Computed values

We ran r²SCAN on an interstitial P atom (P_i) in CuAl2 in I4/mcm, tetragonal (most stable site, P next to 4 Al) and found that its shortest P-Al distance is 2.29 Å and its distance of P from the nearest ideal Al site is 1.81 Å.
When substitutional P on Al sites at the Σ5 (310)[001] STGB in L1₂ Al3Sc (1.89 solute atoms per nm²) is calculated with r²SCAN, the shortest P-Al distance is 2.38 Å, the shortest P-Sc distance is 2.67 Å and the expansion normal to the boundary, relative to the clean one is 0.06 Å.